{"compound": "InGaAl2N4", "space_group": "P-6m2", "system": "at 6 GPa", "method": "r2SCAN+D3(BJ)-ATM+SOC", "atomic volume [A^3/atom]": 11.1}